## 4H-Ag (P63/mmc)
r2SCAN results
formation energy: 0.0 eV per atom